First-principles data

crystal, symmetry, system, method, "net atomic charge of Fe from Bader analysis, defect charge state 0 [e]", "net atomic charge of Fe from Bader analysis, defect charge state -1 [e]"
ordered AlSb0.75As0.25, No. 215, "iron on the aluminum site, an ordered alloy", r2SCAN+rVV10, 0.66, 0.59